clean Cu(111), MoO2Cl2 adsorbed on a full inhibitor layer of butanethiol (bound by BuSH → C4H9S* + ½ H2; 6.1 per nm²), less one molecule per cell,, 1.48 nm² surface unit cell by transition-state theory on r2SCAN+rVV10 (remark: not checked against measurements; the inhibitors move aside, over an unknown barrier; with estimated vibrations) → log10 of the pre-exponential for desorption of the adsorbed molecule without reaction, in s⁻¹, at 400 °C 17.4, log10 of the molecular desorption rate constant in s⁻¹ at 550 °C 10.0
clean Mo(110), H2 adsorbed on a full inhibitor layer of pyridine (bound by pyridine → C5H4N* + ½ H2; 4.6 per nm²), 1.54 nm² surface unit cell by transition-state theory on r2SCAN+rVV10 (remark: this method missed its lab check on layers' densities and losses) → log10 of the pre-exponential for desorption of the adsorbed molecule without reaction, in s⁻¹, at 250 °C 12.6, log10 of the molecular desorption rate constant in s⁻¹ at 250 °C 12.9, log10 of the molecular desorption rate constant in s⁻¹ at 350 °C 12.8, log10 of the molecular desorption rate constant in s⁻¹ at 450 °C 12.8
Si(100)-(2×1), with one H on each dimer atom, carrying the product of Ru(dmbd)(CO)3 → Ru(dmbd)(CO)2* + CO, H2 adsorbed, 1.18 nm² surface unit cell by transition-state theory on r2SCAN+rVV10 (remark: not checked against measurements) → log10 of the pre-exponential for desorption of the adsorbed molecule without reaction, in s⁻¹, at 250 °C 12.6, log10 of the molecular desorption rate constant in s⁻¹ at 150 °C 12.8, log10 of the molecular desorption rate constant in s⁻¹ at 250 °C 12.8, log10 of the molecular desorption rate constant in s⁻¹ at 350 °C 12.8, log10 of the molecular desorption rate constant in s⁻¹ at 450 °C 12.7
clean W(110), MoO2Cl2 adsorbed on a full inhibitor layer of ethanol (bound by EtOH → C2H5O* + ½ H2; 6.7 per nm²), 1.48 nm² surface unit cell by transition-state theory on r2SCAN+rVV10 (remark: not checked against measurements; the adsorbed precursor has a lower state, perhaps behind a barrier; the adsorbed precursor is ionized, so this holds only at about one per cell; with estimated vibrations) → log10 of the pre-exponential for desorption of the adsorbed molecule without reaction, in s⁻¹, at 400 °C 16.4